DFT results

| formula | symmetry | system | method | remark | result |
|---|---|---|---|---|---|
| HfSSe | - | 2D form, bilayer, 180° twist, Se on top of S | rev-vdW-DF2 | doubtful | electron affinity χ 5.21 eV |
| VWO4 | P21/m | 4 + 4 superlattice | r2SCAN | - | E$_f$ -2.26 eV atom⁻¹ |
| Pb$_3$SnSe$_2$S$_2$ | Pmm2, orthorhombic | superlattice, 2/2 stacking | r2SCAN | - | cell volume per atom 27.8 A^3/atom |
| Gd$_2$VAsO$_8$ | I$\bar{4}$m2, tetragonal | superlattice, 1/1 stacking | r2SCAN | - | E$_f$ -2.95 eV atom⁻¹ |
| Nb5Cr | Cmmm | - | AM05 | - | DOS within ~0.4 eV of E$_F$ 1.251 states/eV per atom |
| CsRbC2N2 | Pm | 1 + 1 superlattice | HSE06 | - | 50th-percentile optical transition energy 12.32 eV |
| TaNi2Al | Fm-3m | - | PET-OMat-S (machine-learned potential) | - | E$_f$ -0.47 eV atom⁻¹ |
| PtPdFe3 | I4mm | - | PBEsol | - | cell volume per atom 12.8 A^3/atom |
| CoNiGa$_2$ | P4/mmm, tetragonal | superlattice, 1/1 stacking | PBEsol+DMFT | - | calculated E$_{gap}$ 0.00 eV |
| Co$_2$GaGe | Fm$\bar{3}$m, cubic | - | PET-OMat-S (machine-learned potential) | - | cell volume per atom 12.2 A^3/atom |
| Nb$_2$Mo$_2$C$_3$ | R$\bar{3}$m, rhombohedral | superlattice, 2/2 stacking | LDA | - | DOS within ~0.4 eV of E$_F$ 0.455 states/eV per atom |
| InBiTeSe | R3m | 1 + 1 superlattice | N12 | - | E$_f$ -0.26 eV atom⁻¹ |
| ordered HfZr$_{0.5}$Ti$_{0.5}$CSi | P1, triclinic | superlattice, 2/2 stacking | r2SCAN | - | density 8.066 g/cc; average nearest-neighbor distance 2.247 Å; a-axis lattice constant 4.915 Å; lattice constant b 6.594 Å; unit-cell parameter c 7.406 Å; average nearest-neighbor distance around Ti (CN = 2) 2.169 Å |
| Ba2HgSn | P4/mmm | - | PET-MAD-S 1.6 (machine-learned potential) | - | B$_0$ 34 GPa |
| LaCmBr$_6$ | P$\bar{6}$, hexagonal | - | r2SCAN | doubtful | electron band mass 7.33 mₑ |
| NbSeSH | R3m, rhombohedral | superlattice, 1/1 stacking | HSE06+D3(BJ) | - | calculated E$_{gap}$ 1.87 eV |
| Cr$_2$Ga | I4/mmm, tetragonal | - | RPA@r2SCAN | - | E$_f$ -0.08 eV atom⁻¹ |
| SnPbBiSbO$_4$Cl$_2$ | Amm2, orthorhombic | superlattice, 1/1 stacking | LAK | - | E$_f$ -1.56 eV atom⁻¹ |
| HfRhPdAg | Pmmm, orthorhombic | - | LDA | - | DOS within ~0.4 eV of E$_F$ 0.307 states/eV per atom |
| tetragonal AgCuTh2As2O2 | P-4m2 | - | LDA | - | DOS within ~0.4 eV of E$_F$ 0.052 states/eV per atom |
| PdPtSi | P4/mmm, tetragonal | superlattice, 2/2 stacking | PBEsol | - | B$_0$ 206 GPa |
| Na$_2$SrSe$_2$ | P$\bar{3}$m1, trigonal | - | PBEsol | - | E$_f$ -1.43 eV atom⁻¹ |
| cubic Laves phase GdAl$_2$ | - | - | MS1 | - | DOS within ~0.4 eV of E$_F$ 0.444 states/eV per atom; spin polarization P close to the Fermi level -9.02 %; max. atomic spin moment m$_s$ 7.080 μB |
| Ca$_2$LuGeN | P4/mmm, tetragonal | - | r2SCAN | - | cell volume per atom 20.6 A^3/atom |